DFT-LDA predicts that Cu₂Se (space group Pn-3m) has a lowest optical-branch frequency at the BZ center (negative for an imaginary mode) of -49.86 1/cm. HSE06 hybrid DFT predicts that Zr₄NiCu (space group Cmmm) has a formation enthalpy of -0.18 eV atom⁻¹. r2SCAN meta-GGA predicts that Ag₃Au₂Zn (space group P4/mmm) has a mass density of 12.74 g/cm^3, a mean NN distance of 2.803 Å, a unit-cell edge length a of 3.418 Å, a c-axis length of 8.732 Å and an average distance from the Ag site to its 14 nearest neighbors of 3.005 Å. GLLB-SC gives ZrSiC2 (space group P63mc) a hole conductivity effective mass (directional harmonic mean) of 0.412 mₑ. HSE06 hybrid DFT predicts that Rb3KI4 (space group Cmmm) (-3% biaxial strain in the (001) plane) has a calculated band gap of 4.86 eV. HSE06+D3(BJ) gives ZrMo₃S₅Te₃ (space group P3m1) a volume per atom of 19.5 Å³ per atom. SCAN+rVV10 predicts that K2C4N4IBr (space group C2/m) (remark: doubtful) has a hole conductivity effective mass (directional harmonic mean) of 1.710 mₑ. DFT-LDA gives epsilon-In₂S₃ (-3% (11-20) biaxial strain, out-of-plane dimension fixed) a calculated band gap of 0.65 eV. In the lab, unstrained In2S3 (I41/amd) shows a band gap of 1.96 eV.